DFT results

crystal, symmetry, system, method, work function Φ [eV]
NbW4, C2/m, "(110) face, 4.2 Å film", r2SCAN+SOC, 4.5